Calculated properties

With PBEsol on HSE06 geometries, we obtain for a defect pair of an As substitutional on Si and O in an interstitial position in 4H-silicon carbide (4H polytype, charge 0, spin 1/2, on the quasi-cubic site of Si, about C1 symmetry, nucleus: Si with 1 O at 1.63 Å and 3 C at 1.85 to 1.87 Å, with the most spin) (remark: this charge is never the stable one; probably depends on the cell's size; the isotropic part lacks core polarization) a ²⁹Si a_iso of -97.9 MHz and a ²⁹Si dipolar hyperfine coupling T (A∥ = a_iso + 2T) of -14.5 MHz. With DD-PBE0 on HSE06 geometries, we obtain for interstitial vanadium (V, which isn't a vacancy) in diamond cubic Si (Fd-3m) (charge +2, spin 3/2, about Td symmetry, nucleus: Si with 4 Si at 2.36 to 2.42 Å and 1 V at 2.76 Å, 2.76 Å from the atom with the most spin, mean of 6 alike) (remark: the isotropic part lacks core polarization) a ²⁹Si a_iso of 0.01 MHz and a ²⁹Si dipolar hyperfine coupling T (A∥ = a_iso + 2T) of -3.25 MHz. Calculations on a P substitutional on Si in quartz (silicon dioxide) (P3_221, #154) (charge 0, spin 1/2, about C2 symmetry, nucleus: Si with 4 O at 1.61 Å, 4.63 Å from the atom with the most spin) with DD-PBE0 on HSE06 geometries (remark: this charge is never the stable one; the isotropic part lacks core polarization) yield a ²⁹Si a_iso of -0.03 MHz and a ²⁹Si dipolar hyperfine coupling T (A∥ = a_iso + 2T) of -0.22 MHz. Calculations on a Ge substitutional on N in beta-silicon nitride (charge -2, spin 1/2, on the N site with 3 Si at a mean 1.74 Å, about Cs symmetry, nucleus: Si with 3 N at 1.77 to 1.83 Å and 1 Ge at 2.19 Å, with the most spin) with DD-PBE0 on HSE06 geometries (remark: this charge is never the stable one; the isotropic part lacks core polarization) yield a ²⁹Si a_iso of -356 MHz and a ²⁹Si dipolar hyperfine coupling T (A∥ = a_iso + 2T) of -29.3 MHz.